MACE-MPA-0 (machine-learned potential) predicts that Nb10Cr (C2/m) has a B_0 of 180 GPa.